Simulation summary

* HfAsP (P4/nmm, #129): DFT-PBEsol electrical resistivity at 300 K 34.4 uOhm cm